{"formula": "AuPt4", "sg": "C2/m, No. 12", "xc": "PBEsol", "bulk modulus B0 [GPa]": 261}
{"formula": "Al3Co4Ga5", "sg": "P-43m, No. 215", "xc": "PET-OMat-S (machine-learned potential)", "bulk modulus B0 [GPa]": 113}
{"formula": "Zr3NbGa2C2", "sg": "P3m1", "xc": "PET-OMAD-S (machine-learned potential)", "bulk modulus B0 [GPa]": 132}
{"formula": "Al3Pt3Ti2", "sg": "Pmmn, No. 59", "xc": "r2SCAN", "bulk modulus B0 [GPa]": 167}
{"formula": "Al3Co2Cu3Ir", "sg": "Fmm2, No. 42", "xc": "PET-OMat-S (machine-learned potential)", "bulk modulus B0 [GPa]": 161}
{"formula": "Cd8TeSe4S3", "sg": "P3m1", "xc": "Stillinger-Weber (force field)", "bulk modulus B0 [GPa]": 55}
{"formula": "GdPd2Si2", "sg": "Fmmm", "xc": "r2SCAN", "bulk modulus B0 [GPa]": 139}
{"formula": "Co3OsV4", "sg": "Im-3m, No. 229", "xc": "PBEsol", "bulk modulus B0 [GPa]": 247}